Simulation summary

Task: estimate the r2SCAN+rVV10 with HSE06 band edges result for a Ba vacancy in ScCuBaTe$_2$Se in Cmcm.
Answer: ε(0/−1) − E$_v$ 0.01 eV, E$_c$ − ε(0/−1) 1.00 eV, ε(−1/−2) − E$_v$ 0.06 eV and E$_c$ − ε(−1/−2) 0.96 eV

Q: What does DFT (r2SCAN) give for Sc$_5$SeS$_5$ in C2/m?
A: The cell volume per atom is 20 Å³/atom.

Task: estimate the hybrid DFT (HSE06) result for the (410) surface of MoVAlO$_7$ in Pnma (O termination above O and 2 O, from the bulk band edges).
Answer: valence band maximum below the vacuum level 9.0 eV

Task: estimate the hybrid DFT (HSE06) result for the (110) surface of Cs2PtCl4 in P4/mmm (ending in half a plane of Cs over Cl, from the bulk band edges).
Answer: EA 1.6 eV

Q: What does r2SCAN with HSE06 band edges give for a F dopant on an O site in MgBaO$_2$ in P4/nmm (site 2c at 0.25 0.25 0.66, in the growth that favours it most)?
A: The formation energy (E$_F$ = E$_g$/2) is -0.95 eV.

Task: estimate the DD-RSH-CAM result for an O vacancy in cubic La$_2$O$_3$ in Ia$\bar{3}$.
Answer: 0–0 transition energy for hole capture starting from charge state +1 3.93 eV, reorganization energy for hole capture by the q = +1 defect 0.81 eV, mean phonon energy of the q → q + 1 hole-capture transition with q = +1 49 meV, Huang–Rhys factor S (lower bound, hole capture, q = +1) 16.6, classical activation barrier to radiationless hole capture at a centre of charge +1 2.99 eV and photoluminescence peak energy for radiative recombination of a valence-band hole with the defect in charge state +1 3.12 eV

Q: What does r2SCAN with HSE06 band edges give for Mg on In's site in In(NO3)3 in Cc (remark: further charges may be stable)?
A: The ε(0/−1) − E$_v$ is 1.46 eV and the E$_c$ − ε(0/−1) is 3.85 eV.

Task: estimate the DFT (r2SCAN) result for the (01-12) surface of CaPtF6 in R-3 (ending in F over 2 F, from the bulk band edges).
Answer: EA 5.2 eV